Computed values

When orthorhombic barium titanium trisulfide (Pnma, no. 62) is calculated with r2SCAN, the enthalpy of formation is -1.90 eV atom⁻¹.